Formula; Symmetry; Functional; Density of states within about 0.2 eV of the Fermi level [states/eV per atom]; Shear modulus (Hill average) [GPa]; Young's modulus (Hill average) [GPa]; Elastic constant C11 [GPa]; Elastic constant C12 [GPa]; Elastic constant C13 [GPa]
Mg2YIr2; I4/mmm; DFT-PBEsol; 0.364; 17.98; 51.03; 138.1; 69.42; 89.82